Within r2SCAN meta-GGA, a gallium vacancy defect in CuAu-type InGaAs$_{2}$ (an ordered alloy, in its lowest form at each charge) (remark: the spin is unsure; not checked against measurements) is found to have a lowest principal value of the defect elastic dipole, q = -1, Fermi energy at the valence-band maximum (expansion positive) of -7.8 eV, an intermediate principal double-force moment of the defect (elastic dipole, positive = expansive), charge -1, Fermi level at the top of the valence band of -6.0 eV and a most positive principal value of the elastic dipole tensor for charge state -1, Fermi level pinned at the VBM (positive for an expansive defect) of -2.9 eV. Within r²SCAN+rVV10, O$_{2}$ on an initially clean (110) surface of InP (coverage 0.68 per nm², intact) (remark: this method missed its lab check; a bond of the surface opens) is found to have an E$_{ad}$ (negative values indicate attraction to the surface) of -1.15 eV. Within r2SCAN meta-GGA, an In atom (bonded to 5 O; 2.27 Å from the defect) at an O vacancy (charge +2; the missing O was bonded to 3 In and 1 Zn; nearest metals Zn at 1.7 Å, In at 2.2 Å, In at 2.3 Å, Ga at 3.1 Å and Ga at 3.3 Å) in amorphous InGaZnO4 (remark: not checked against measurements; a learned potential made the glass; includes a lasting rearrangement of the glass; without the cell's charged background, about 0.2 eV higher per unit of positive charge; with the core hole its sign may differ) is found to have an initial-state contribution to the In 1s binding energy shift from the average over In atoms in the defect-free film of 0.28 eV and an initial-state In 1s core-level binding energy shift relative to the same atom in the defect-free structure of -0.14 eV. Within PBE0-D3(BJ)//ωB97X-D3(BJ), the gas-phase ion-pair dissociation e⁻ + SiCl$_{4}$ → SiCl$_{3}$⁺ + Cl⁻ + e⁻ (remark: not checked against measurements) is found to have a thermochemical threshold at 0 K of 8.98 eV. a two-atom system of uncharged C and Ag in free space (lowest electronic state found, the interaction energy over the bare nuclei's repulsion) was studied in scalar-relativistic r²SCAN (remark: not checked against measurements), where its interatomic screening function at 0.15 Å separation equals 0.343, its interatomic screening function at 0.2 Å separation equals 0.269, its interatomic screening function at 0.25 Å separation equals 0.212, its interatomic screening function at 0.3 Å separation equals 0.166, its interatomic screening function at 0.35 Å separation equals 0.132 and its interatomic screening function at 0.4 Å separation equals 0.107. fluorinated HfO$_{2}$($\bar{1}$11) (monoclinic, rearranged, with F) following O → 2 F substitution at 4.6 sites/nm² (1.31 nm² cell) was studied in r²SCAN+rVV10 (remark: a rebuilt layer, which a real surface needn't reach; from a provisional projection), where its mean ICOHP per F–Hf bond, added F with 2 Hf neighbours equals -4.13 eV and its ⟨ICOBI⟩(F–Hf), added F, CN_Hf = 2 equals 0.42. Within r2SCAN meta-GGA, a free-standing 4.12 nm thick (0001) film of WC (P$\bar{6}$m2, #187) (29 atomic layers, both faces W-terminated) is found to have a Fermi-level DOS per atom of 0.149 states/(eV atom). Within PBE0-D3(BJ)/SMD//B3LYP-D4, the aqueous cleavage of the Si-Si bond of Si(NH2)3-SiH3 (a cluster model of silicon-rich nitride) by HF (3 further explicit waters, etchant at 1 mol/L, associative path) (remark: this method missed its lab check) is found to have a Gibbs free energy change for forming the third intermediate (adduct) from the isolated reactants at 25 °C of -57.2 kJ mol⁻¹, a ΔG(TS4) vs. separated reactants (Si-F formation, 25 °C) of -7.4 kJ mol⁻¹, a Gibbs free energy of the fourth intermediate (adduct) relative to the separated reactants at 25 °C of -47.3 kJ mol⁻¹, a Gibbs energy of the fifth transition state relative to the separated reactants (Si-Si breaks, 25 °C) of -8.8 kJ/mol, a Gibbs energy of the fifth intermediate relative to the separated reactants (with the bond broken and a new group on the center, 25 °C) of -55.0 kJ/mol and a Gibbs energy of the sixth transition state relative to the separated reactants (H transfer, 25 °C) of -49.5 kJ/mol.